HSE06 gives Au₂Ga₂P₂SbAs [P2] a min. optical phonon freq. at Γ (imag. as negative) of 42.65 cm^-1. optB88-vdW gives Cu4SSeTe2 [P3m1] (+2% biaxial strain in the (10-10) plane) an average DOS within approximately ±0.2 eV of the Fermi level of 0.745 states/eV per atom. PBEsol predicts that HfMoGe [Pnma] ((100) in-plane biaxial strain of +3%) (remark: without LO-TO splitting) has a top zone-centre optical mode of 282 cm^-1. PBEsol predicts that Cs₂Mg₂SnTe₄ [C2/m] has a min. optical phonon freq. at Γ (imag. as negative) of 39.59 cm^-1, an average electronic part of the relative permittivity of 7.173 and a directionally averaged long-wavelength refractive index of 2.678. LDA predicts that Rb₂LaBiS₄ [P2/m] (remark: doubtful) has a CBM effective mass of 0.37 m0. PET-OMat-S (machine-learned potential) predicts that IrRuCu₂Al₄ [P3m1] has a second-order elastic constant C44 of 45.51 GPa, a ν (Hill average) of 0.364, a vL (polycrystal) of 5.189 km/s, a polycrystalline transverse sound velocity of 2.400 km/s and a Debye temperature ΘD from the average sound velocity of 328.4 K. PBEsol+DMFT predicts that ZrPdP [P6̄2m] has a max. long-lived d moment (PM state) of 0.014 Bohr magnetons, a largest equal-time local magnetic moment of any d shell of 0.781 Bohr magnetons and an effective mass enhancement of 1.007. PBEsol gives LuSnSbO₆ [P312] a mean atomic volume of 12.7 Å3/atom.